Calculated properties

crystal  theory  closest atomic contact across the interface [Å]  interface dipole potential [eV]
Fm-3m YH2(111) on Fm-3m CaF2(111)  r²SCAN+rVV10  2.36  0.977